compound  space group  case  theory  remark  result
AlN  -  Ga_Al-S_N pair, charge -1, atom: S with 3 Al at 2.21 to 2.24 Å and 1 Ga at 2.44 Å, part of the defect  r2SCAN ΔSCF  such values missed their lab check, which had only other elements  S 2p core-level binding energy shift relative to substitutional S on the N site in charge state +1 -1.22 eV; initial-state contribution to the S 2p core-level shift relative to substitutional S on the N site in charge state +1 -1.07 eV; S 2p XPS shift due to final-state effects (referenced to sulfur substituting for nitrogen in the +1 charge state) -0.15 eV
molybdenite (MoS2)  P63/mmc  Nb_Mo-V_S pair, 2H polytype, at the measured lattice, charge -1, atom: S with 2 Mo at 2.37 Å and 1 Nb at 2.41 Å, 2.4 Å from the defect  PBEsol ΔSCF on r2SCAN geometries  such values missed their lab check, which had only other elements  ΔBE(S 2p) vs. defect-free bulk -0.70 eV